1. Cu-Co-Al compound CuCoAl [Pmmm]: DFT-PBE bulk modulus K 123 GPa
2. BaTiO2S [P4/mmm]: MACE-MPA-0 (machine-learned potential) bulk modulus K 112 GPa
3. ZrHfCN [P3m1]: PET-OMAD-S (machine-learned potential) bulk modulus K 212 GPa
4. scandium gallium nitride (Sc₂GaN₃) [I4/mmm]: DFT-PBEsol bulk modulus K 210 GPa